r²SCAN gives WCo2Rh [#63] a largest local moment of 1.32 Bohr magnetons, a spontaneous magnetization of 0.00 T, a magnitude of the spin polarization at the Fermi level of 0.00 % and an energy by which FM order is favored over the best competing order of -21 meV per magnetic atom.
r²SCAN gives Rb10LaIr9O30 [#166] (remark: the magnetic order is undecided) a largest local moment of 0.93 Bohr magnetons and a spontaneous magnetization of 0.00 T.